First-principles data

compound; case; theory; remark; internuclear separation of the bonded N–N pair [Å]; highest harmonic LVM wavenumber of the defect in a rigid host [1/cm]; mean Bader atomic charge QB of the specified N atoms [e]
single N2 molecule in an interstitial position in amorphous 1:1 Ga-Zn oxide; charge 0, as an N2 molecule, with N bonded to Zn at 2.42 Å, and N bonded to no metal; r²SCAN; a learned potential made the glass; 1.096; 2361; -0.04